compound; system; method; remark; result
CCHCCHCHCC(a) → CCHCHCCHC(a) + C(a) on the ruthenium (0001) surface; -; harmonic transition-state theory on r²SCAN+rVV10//rev-vdW-DF2; the same calculation in rev-vdW-DF2 missed its lab check on barriers; "log10 k_fwd (s⁻¹) at 200 °C 1.1; log10 k_fwd (s⁻¹) at 300 °C 3.2; log10 k_fwd (s⁻¹) at 400 °C 4.6; log10 of the backward rate constant in site⁻¹ s⁻¹ at 300 °C and unit coverages -3.9"
elementary step CH2CH* + O* → CH2C* + OH* on Co(0001); -; harmonic transition-state theory on r²SCAN+rVV10//rev-vdW-DF2; the same calculation in rev-vdW-DF2 missed its lab check on barriers; "log10 of the forward rate constant in s⁻¹ at 200 °C, per site at unit coverages 3.9; log10 of the forward rate constant in s⁻¹ at 300 °C, per site at unit coverages 5.5; log10 of the forward rate constant in s⁻¹ at 400 °C, per site at unit coverages 6.7; log10 of the backward rate constant in site⁻¹ s⁻¹ at 300 °C and unit coverages 4.6"
the reaction Mo(N(CH3)2)2* → Mo(CH3NCH2)(N(CH3)2)* + H* on Mo(321); -; harmonic transition-state theory on rev-vdW-DF2; this method missed its lab check on barriers; "log10 k_fwd (s⁻¹) at 200 °C 8.0; log10 k_fwd (s⁻¹) at 300 °C 8.8; log10 k_fwd (s⁻¹) at 400 °C 9.4; log10 of the backward rate constant in site⁻¹ s⁻¹ at 300 °C and unit coverages 0.5"
surface reaction cyclo[C(CH2CH3)CH2CH2CH2CH2](ads) → cyclo[C(CH2CH3)CH2CH2CH2CH](ads) + H(ads) on Ir(111); -; harmonic transition-state theory on RPBE//rev-vdW-DF2; -; "log10 k_fwd (s⁻¹) at 200 °C 7.7; log10 k_fwd (s⁻¹) at 300 °C 8.6; log10 k_fwd (s⁻¹) at 400 °C 9.3; log10 of the backward rate constant in site⁻¹ s⁻¹ at 300 °C and unit coverages 6.2"
C2H6* → 2 CH3* on the Si-terminated IrSi(011) surface (b < a < c); -; harmonic transition-state theory on r²SCAN+rVV10//rev-vdW-DF2; the same calculation in rev-vdW-DF2 missed its lab check on barriers; "log10 k_fwd (s⁻¹) at 200 °C -8.6; log10 k_fwd (s⁻¹) at 300 °C -4.8; log10 k_fwd (s⁻¹) at 400 °C -2.2; log10 of the backward rate constant in site⁻¹ s⁻¹ at 300 °C and unit coverages -15.0; log10 of the reaction probability per incident gas molecule at 300 °C -16.3"
surface reaction Zn(C2H5)_ad → Zn_ad + C2H5_ad on Cu(111); -; harmonic transition-state theory on RPBE//rev-vdW-DF2; -; "log10 k_fwd (s⁻¹) at 200 °C -1.8; log10 k_fwd (s⁻¹) at 300 °C 0.6; log10 k_fwd (s⁻¹) at 400 °C 2.3; log10 of the backward rate constant in site⁻¹ s⁻¹ at 300 °C and unit coverages 9.8"
reaction Rh(cod)(Cp)* + H* → Rh(cod)* + CpH* on Rh(111) precovered with 5.1 H per nm²; 1.57 nm² cell, cod: 1,5-cyclooctadiene; harmonic transition-state theory on rev-vdW-DF2; "this method missed its lab check on clean surfaces' barriers; the path may rise further; a lower path may have been missed; only an estimate, as no saddle converged; may be too fast, as any rise to the separated fragments isn't counted"; "log10 of the forward rate constant in s⁻¹ at 200 °C, per site at unit coverages 4.8; log10 of the forward rate constant in s⁻¹ at 300 °C, per site at unit coverages 6.2; log10 of the forward rate constant in s⁻¹ at 400 °C, per site at unit coverages 7.3"
decomposition of CH3O* into HCHO* and H* over Si/Ti-terminated TiSi2(131) in the C54 phase (lattice constants ordered a < b < c); -; harmonic transition-state theory on rev-vdW-DF2; "this method missed its lab check on barriers; the surface itself rearranges; the barrier may be too low, as DFT didn't follow the whole path"; "log10 k_fwd (s⁻¹) at 200 °C -1.9; log10 k_fwd (s⁻¹) at 300 °C 0.4; log10 k_fwd (s⁻¹) at 400 °C 2.0; log10 of the backward rate constant in site⁻¹ s⁻¹ at 300 °C and unit coverages 5.0"
the reaction Ti(N(CH3)2)2Cl2* → Ti(N(CH3)2)Cl2* + N(CH3)2* on N/Ti-terminated TiN(100); -; harmonic transition-state theory on optB88-vdW//rev-vdW-DF2; the same calculation in rev-vdW-DF2 missed its lab check on barriers; "log10 k_fwd (s⁻¹) at 200 °C -3.2; log10 k_fwd (s⁻¹) at 300 °C -0.2; log10 k_fwd (s⁻¹) at 400 °C 1.9; log10 of the backward rate constant in site⁻¹ s⁻¹ at 300 °C and unit coverages 6.5; log10 of the reaction probability per incident gas molecule at 300 °C 0.0"
SiHI* → SiH* + I* on the Si-terminated (10-11) surface of hexagonal MoSi2; -; harmonic transition-state theory on r²SCAN+rVV10//rev-vdW-DF2; "the same calculation in rev-vdW-DF2 missed its lab check on barriers; the surface itself rearranges"; "log10 k_fwd (s⁻¹) at 200 °C 9.1; log10 k_fwd (s⁻¹) at 300 °C 9.7; log10 k_fwd (s⁻¹) at 400 °C 10.2; log10 of the backward rate constant in site⁻¹ s⁻¹ at 300 °C and unit coverages 3.5"
CH3NCH* → CH3NC* + H* on the Mo/N-terminated β-Mo2N(001) surface; -; harmonic transition-state theory on r²SCAN+rVV10//rev-vdW-DF2; the same calculation in rev-vdW-DF2 missed its lab check on barriers; "log10 k_fwd (s⁻¹) at 200 °C 8.8; log10 k_fwd (s⁻¹) at 300 °C 9.6; log10 k_fwd (s⁻¹) at 400 °C 10.2; log10 of the backward rate constant in site⁻¹ s⁻¹ at 300 °C and unit coverages 8.4"
decomposition of adsorbed CH3CH(CH3)NC(CH3)NC(CH)CH3 to adsorbed CH3CH(CH3)NCCH3 and adsorbed CH3C(CH)N on Al/Ni-terminated NiAl(110); -; harmonic transition-state theory on r²SCAN+rVV10//rev-vdW-DF2; the same calculation in rev-vdW-DF2 missed its lab check on barriers; "log10 k_fwd (s⁻¹) at 200 °C 2.7; log10 k_fwd (s⁻¹) at 300 °C 4.5; log10 k_fwd (s⁻¹) at 400 °C 5.8; log10 of the backward rate constant in site⁻¹ s⁻¹ at 300 °C and unit coverages 4.4"
surface decomposition of SiCl3F* to SiCl2F* + Cl* on the Si termination of Mo3Si(110); -; harmonic transition-state theory on rev-vdW-DF2; "this method missed its lab check on barriers; DFT didn't follow the whole path"; "log10 k_fwd (s⁻¹) at 200 °C 9.8; log10 k_fwd (s⁻¹) at 300 °C 10.2; log10 k_fwd (s⁻¹) at 400 °C 10.4; log10 of the backward rate constant in site⁻¹ s⁻¹ at 300 °C and unit coverages 0.7; log10 of the reaction probability per incident gas molecule at 300 °C -2.7"
reaction AlH(Cp)* → AlH* + (Cp)* on Al-terminated RuAl(100); -; harmonic transition-state theory on optB88-vdW//rev-vdW-DF2; "the same calculation in rev-vdW-DF2 missed its lab check on barriers; DFT didn't follow the whole path"; "log10 k_fwd (s⁻¹) at 200 °C 9.2; log10 k_fwd (s⁻¹) at 300 °C 9.8; log10 k_fwd (s⁻¹) at 400 °C 10.2; log10 of the backward rate constant in site⁻¹ s⁻¹ at 300 °C and unit coverages 7.9"
reaction Rh(acac)(CO)2* → Rh(CH3C(O)CHC(CH2)O)(CO)2* + H* on Si-terminated MnP-type RhSi(011) (axes b < a < c); acac: acetylacetonate; harmonic transition-state theory on r²SCAN+rVV10//rev-vdW-DF2; the same calculation in rev-vdW-DF2 missed its lab check on barriers; "log10 k_fwd (s⁻¹) at 200 °C 10.5; log10 k_fwd (s⁻¹) at 300 °C 10.9; log10 k_fwd (s⁻¹) at 400 °C 11.2; log10 of the backward rate constant in site⁻¹ s⁻¹ at 300 °C and unit coverages 9.5; log10 of the reaction probability per incident gas molecule at 300 °C 0.0"
Ni(CH3NC(CH2)NCH3)* → Ni* + CH3NC(CH2)NCH3* on the Si-terminated NiSi2(111) surface; -; harmonic transition-state theory on RPBE//rev-vdW-DF2; -; "log10 k_fwd (s⁻¹) at 200 °C 3.4; log10 k_fwd (s⁻¹) at 300 °C 5.0; log10 k_fwd (s⁻¹) at 400 °C 6.2; log10 of the backward rate constant in site⁻¹ s⁻¹ at 300 °C and unit coverages 2.4"
reaction H2* → 2 H* on Si-terminated CoSi2(111) precovered with 13.5 Si per nm²; A = 1.12 nm²; harmonic transition-state theory on optB88-vdW//rev-vdW-DF2; "the same calculation in rev-vdW-DF2 missed its lab check on clean surfaces' barriers; the saddle has no imaginary mode on a rigid slab"; "log10 k_fwd (s⁻¹) at 200 °C 2.6; log10 k_fwd (s⁻¹) at 300 °C 3.9; log10 k_fwd (s⁻¹) at 400 °C 4.7; log10 of the backward rate constant in site⁻¹ s⁻¹ at 300 °C and unit coverages 0.6; log10 of the reaction probability per incident gas molecule at 300 °C -7.7"
bond scission of adsorbed Ti(C2H5)Cl3 that gives TiCl3* and C2H5* on the Al-terminated (110) surface of Al3Ti; -; harmonic transition-state theory on rev-vdW-DF2; this method missed its lab check on barriers; "log10 k_fwd (s⁻¹) at 200 °C 7.2; log10 k_fwd (s⁻¹) at 300 °C 8.4; log10 k_fwd (s⁻¹) at 400 °C 9.3; log10 of the backward rate constant in site⁻¹ s⁻¹ at 300 °C and unit coverages 9.8"